At the r²SCAN level, ZrRuGe [Ima2] shows an elastic constant (C11) of 293 GPa, an elastic constant (C12) of 131 GPa, an elastic constant (C13) of 141 GPa, an elastic constant (C22) of 324 GPa, an elastic constant (C23) of 127 GPa and an elastic constant (C33) of 324 GPa.

At the r²SCAN level, ThSe [Pm-3m] shows an elastic constant (C11) of 208 GPa, an elastic constant (C12) of 46.0 GPa and an elastic constant (C44) of 40.8 GPa.

At the r2SCAN+rVV10 level, BaAg2SiSe3S [P1] shows an elastic constant (C24) of -4.5 GPa, an elastic constant (C25) of 5.2 GPa, an elastic constant (C26) of -7.9 GPa, an elastic constant (C34) of -6.2 GPa, an elastic constant (C35) of 8.9 GPa and an elastic constant (C36) of -2.7 GPa.

At the r²SCAN level, Ta2CoP [P21/m] shows an elastic constant (C44) of 172 GPa, an elastic constant (C55) of 129 GPa, an elastic constant (C66) of 147 GPa, an elastic constant (C15) of -0.1 GPa, an elastic constant (C25) of 3.3 GPa and an elastic constant (C35) of -30.0 GPa.